DFT results

## Si–O bond cleavage by H3PO4 in the low-k organosilicate cluster model Si(CH3)3-OH in aqueous solution, 1 M etchant, +3 explicit H2O, direct reaction, no adduct formed
B3LYP-D4/C-PCM results
remark: this method missed its lab check; a structure keeps a stray imaginary mode
ΔG(lower → upper point) at T = 25 °C using the barrier-determining pair from ωB97M-V: 92.3 kJ mol⁻¹